DFT results

Aurivillius-phase SrBi2Ta2O9 in Cmc21, Sc on Ta's site by DFT-HSE06 -> shortest Sc–O bond length, q = +2 1.98 Å, Sc off-site displacement, q = +2 0.18 Å, shortest Sc–O bond length, q = +1 1.95 Å, Sc off-site displacement, q = +1 0.27 Å, shortest Sc–O bond length, q = -2 2.01 Å, Sc off-site displacement, q = -2 0.04 Å